First-principles data

HSE06 run on rubidium lithium telluride RbLiTe (P4/nmm), Vac_Te^{0} center, 48-site supercell (remark: doubtful) finished: calculated occupied-unoccupied gap = 1.208 eV
BLYP run on ZnIn2 (Fm-3m), Ge substituting for In, 1 in 16 (remark: doubtful) finished: average DOS within approximately ±0.4 eV of the Fermi level = 0.337 states/eV per atom
r2SCAN run on Pt3SSe3Te2 (Cm), (010) face, 5.8 Å thick finished: average DOS within approximately ±0.2 eV of the Fermi level = 0.347 states/eV per atom
PBEsol run on CoNi2 (P-3m1), (0001) surface, 12.0 Å film finished: mean NN distance = 2.433 Å, extent of the slab's atomic coordinates along the surface normal = 9.967 Å, minimum nearest-neighbour distance = 2.424 Å
r2SCAN run on VNi3 (Pmmn), (100) surface, 8.1 Å film finished: work function = 5.00 eV
r2SCAN run on intermetallic NbPt5Pd2 (I4/mmm), Ta_Nb center, substitution level 1/5 finished: average DOS within approximately ±0.4 eV of the Fermi level = 0.808 states/eV per atom
HSE12s run on Cd6S2Se3Te (P31m), (10-10) surface, 6.4 Å film finished: electron affinity χ = 3.62 eV
HSE06 run on RbLi2InCl6 (R-3), neutral In interstitial, 30-atom cell, from the pure elements finished: defect formation enthalpy ΔH_f = 1.49 eV
LDA run on manganese ditelluride (P-3m1), two-dimensional crystal, 3L (remark: doubtful) finished: magnetocrystalline anisotropy energy (positive for an easy axis) = 0.308 meV per atom
PBEsol run on rock-salt indium arsenide, Zr_In center, substitution level 1/16 finished: average DOS within approximately ±0.4 eV of the Fermi level = 0.504 states/eV per atom
r2SCAN run on Y2PtGa2, (010) film, about 8 Å thick (on the ordered crystal's own axes) finished: average DOS within approximately ±0.2 eV of the Fermi level = 0.564 states/eV per atom
GAM run on ordered Hf0.5Ti0.5NiSi (R3m) finished: electron band mass = 0.79 m_e
PET-OMAD-S (machine-learned potential) run on lead cadmium tin selenide Pb2CdSnSe4 (R3m) finished: E_form = -0.49 eV/atom
HSE06 run on iron cobalt boride Fe5Co3B4 (Cm) finished: average DOS within approximately ±0.4 eV of the Fermi level = 0.282 states/eV per atom, spin polarization near E_F = -19.32 %, maximum local spin moment = 3.057 μB
rVV10 run on ordered Sn0.5Ge0.5SSe (P21/m), two-dimensional crystal, 3L (remark: doubtful: the gap is so narrow that the bands may be inverted) finished: electron band mass = 0.23 m_e
r2SCAN run on intermetallic Y2ZnGa3 (P3m1), Vac_Y^{0} center (site 1 of 2), 24-atom host supercell, chemical potentials taken from the elemental phases finished: defect formation enthalpy ΔH_f = 2.62 eV